Computed values

compound & symmetry & case & functional & remark & result \\
\hline
methylated a-SiO$_2$ slab modeling SiOCH, bearing 2.8 Si-CH$_3$ groups and 1.4 OH groups per nm² & - & reaction [C4H12NSi]* + Ru(cymene)(chd) → [C4H12NSi]Ru(cymene)* + chd (Ru(cymene)(chd) = (1,3-cyclohexadiene)(p-cymene)ruthenium) at a full inhibitor layer of bis(dimethylamino)dimethylsilane (bound by SiMe2(NMe2)2 + H* → SiC4H12N* + C2H7N; 0.7 per nm²), 1.45 nm² cell & rev-vdW-DF2//r²SCAN+rVV10 & not checked against measurements; one patch of a glass that a learned potential made; the slab may have a lower form & reaction energy (from the separated reactants to the separated products) 2.16 eV \\
Lu5NiPb3 & P63/mcm & r2SCAN structure & LAK + Boltzmann transport with a constant mean free path & the same calculation in r2SCAN missed its lab check & ordinary weak-field Hall coefficient at 295 K (negative if electron-like) (field along a) -6.78 ×10⁻¹⁰ m³/C; ordinary weak-field Hall coefficient at 295 K (negative if electron-like) (field along c) -4.22 ×10⁻¹⁰ m³/C; ordinary weak-field Hall coefficient at 295 K (negative if electron-like) (averaged over directions) -5.92 ×10⁻¹⁰ m³/C \\
BN & F-43m & sodium substitutional on boron (Na$_{B}$), charge -2, no free-carrier scattering, 1e20 defects/cm³ & r²SCAN + T-matrix and Boltzmann transport & this method missed its lab check on dopants that give free carriers; the defect's scattering is probably a little low & lattice thermal conductivity at 200 K 583 W/(m K); lattice thermal conductivity at 400 K 287 W/(m K); lattice thermal conductivity at 600 K 239 W/(m K) \\
reaction TiHF$_3$* + H* → TiF$_3$* + H$_2$* on Al-terminated Al$_3$Ti(110) & - & - & RPBE//rev-vdW-DF2 & the saddle is only one stage's, and another may be higher; DFT didn't follow the whole path & activation barrier from the separately adsorbed reactants 0.74 eV \\
Sn at the Cu(111)/TiN(111) coincidence interface with Ti-terminated TiN & - & one solute atom per 0.66 nm², matched at 4:3 surface cells, rotated by 30°, TiN strained by -2.4% and -2.4% & PBEsol & the same calculation in r2SCAN missed its lab check; an idealized interface, with no sites tried inside the TiN; the conductor would break within itself first & Rice-Wang change in the work of separation per solute atom (negative if embrittling) (solute on the TiN fracture surface) -0.92 eV \\
peroxide O-O dimer (self-trapped holes, defect charge +2) in amorphous Ga-Zn-O (1:5 Ga:Zn) & - & Fermi level at the conduction band minimum, against the perfect film & HISS & a learned potential made the glass; not checked against measurements, and a related check on crystals missed & standard deviation over sites at the top of the valence band of the formation energy (charge +2) 0.26 eV \\
CaF$_2$ & Fm-3m & oxygen–vacancy complex (O$_{F}$–v$_{F}$), charge 0, atom: O with 4 Ca at 2.21 to 2.29 Å and 4 F at 2.85 Å, part of the defect & r²SCAN ΔSCF & such values missed their lab check & core-level O 1s binding-energy shift (relative to O on F's site at charge -1) 0.70 eV; initial-state part of the O 1s shift (relative to O on F's site at charge -1) 0.77 eV; final-state (screening) part of the O 1s shift (relative to O on F's site at charge -1) -0.07 eV \\
gas-phase reaction As(OiPr)3 + H2O → As(OH)(OiPr)2 + iPrOH & - & - & PBE0-D3(BJ) & - & magnitude of the transition state's imaginary frequency 322 cm-1; O-H distance in the transition state (breaking bond) 1.421 Å; As-O distance in the transition state (breaking bond) 2.056 Å; O-H distance in the transition state (forming bond) 1.058 Å; As-O distance in the transition state (forming bond) 2.058 Å \\
4H-SiC & - & arsenic–nitrogen complex (As$_{Si}$–N$_{C}$), 4H polytype, charge +1, spin 1/2, on the hexagonal site of C and the quasi-cubic site of Si, about Cs symmetry, nucleus: Si with 4 C at 1.86 to 1.89 Å, 3.02 Å from the atom with the most spin, mean of 2 alike & r²SCAN on HSE06 geometries & the isotropic part lacks core polarization & isotropic ²⁹Si hyperfine coupling a -31.4 MHz; axial ²⁹Si hyperfine coupling b (A∥ = a + 2b) -2.14 MHz \\
Σ11 (441)/(-2-25)[1-10] asymmetric tilt grain boundary in CsCl-type RhAl & - & - & PBEsol & not checked against measurements & work of separation 3.19 J/m² \\
loss of one H atom from adsorbed CH$_2$CHCH$_2$ to the Al/Co-terminated CoAl(110) surface, leaving CH$_2$CHCH* and H* & - & - & r²SCAN+rVV10//rev-vdW-DF2 & not checked against measurements; the slab's lower magnetic state isn't used & reaction energy (each species adsorbed separately) -0.21 eV \\
Gd,Ce-codoped polar orthorhombic (Pca2_1) Hf$_{0.5}$Zr$_{0.5}$O$_2$ with Gd on 6.25% and Ce on 3.12% of the cation sites and compensating vacancies on 1.56% of the O sites & - & stress-free, one quasi-random Zr15Hf14Gd2CeO63 cell, uniform polarization reversal through the tetragonal structure & r²SCAN & not checked against measurements & switching barrier 46.9 meV per formula unit; energy of the reversed state relative to the start, with the dopants left in place 28.8 meV per formula unit; spontaneous polarization (half the charge switched along c) 44.6 μC/cm² \\
an adlayer of CH3O on Si-terminated MnP-type RhSi(011) (axes b < a < c) & - & 1.58 nm² cell & optB88-vdW//rev-vdW-DF2 & not checked against measurements; the surface itself rearranges; may be far too high, as forms that rebuild the surface were set aside & mean formation energy per adsorbate (10.7 per nm², against CH4(g), H2O(g) and H2(g)) 0.40 eV; mean formation energy per adsorbate (11.4 per nm², against CH4(g), H2O(g) and H2(g)) 0.46 eV; mean formation energy per adsorbate (12.0 per nm², against CH4(g), H2O(g) and H2(g)) 0.71 eV \\
diamond-cubic Ge & Fd-3m & Pt on Ge's site, neutral, 1e20 defects/cm³, 300 K, relaxation-time approximation & PBEsol (partly with r²SCAN force constants) + T-matrix and Boltzmann transport & the same calculation in r2SCAN missed its lab check; rough, as its electronic state depends on the k-points; the host's gap nearly or wholly closes in this functional; rough, as an atom is too loosely held to be harmonic; the force constants are rough & phonon frequency (below which 50% of the heat is carried) 2.4 THz; phonon mean free path (below which 50% of the heat is carried) 45 nm \\
the reaction Ta((CH3)3CN)(N(CH3)2)2(NH)* → Ta((CH3)3CN)(N(CH3)2)2N* + H* on N-terminated ε-TaN(10-11) & - & - & r²SCAN+rVV10//rev-vdW-DF2 & the same calculation in rev-vdW-DF2 missed its lab check & activation barrier from the adsorbed reactant 0.90 eV \\
amorphous In-Zn oxide (In:Zn = 1:2) & - & Zn atom (bonded to 4 O; 2.94 Å from the defect) at an O vacancy holding one H (charge +1; as H on metal; the missing O was bonded to 2 In and 2 Zn; nearest metals Zn at 1.9 Å, In at 2.1 Å, In at 2.3 Å, Zn at 2.9 Å and Zn at 3.5 Å) & LAK on r²SCAN geometries & such values missed their lab check; a learned potential made the glass; the sign means little, as η is near 1 & quadrupole coupling C_Q of ⁶⁷Zn -27.4 MHz \\